First-principles data

* PtCoO2 delafossite: BEEF-vdW electronic density of states near the Fermi level (within about 0.4 eV) 0.297 states/eV per atom